{"formula": "a-Ga–Ag–Te (25 at.% Ga, 5 at.% Ag and 70 at.% Te)", "xc": "r2SCAN+rVV10", "remark": "a learned potential made the glass", "density (d) [g/cm^3]": 5.682, "Young modulus [GPa]": 27.300, "⟨CN⟩": 3.130, "average bond distance [angstrom]": 2.734, "ΔE_form [eV/atom]": -0.152}
{"formula": "a-Ge–As–Te–S (15 at.% Ge, 29 at.% As, 10 at.% Te and 46 at.% S)", "xc": "r2SCAN+rVV10", "remark": "a learned potential made the glass; its conductivities tend to be high", "minimum thermal conductivity κ_min at 300 K from the Cahill model [W/mK]": 0.33, "Cahill-Pohl minimum thermal conductivity at high temperature [W/mK]": 0.33, "longitudinal speed of sound [km s⁻¹]": 2.62, "transverse sound velocity [km s⁻¹]": 1.46}